Simulation summary

Pb5S2I6 (No. 12); LAK; theoretical band gap 2.3 eV [lab value: optical gap = 2.0 eV (approximate value, reflection spectra)]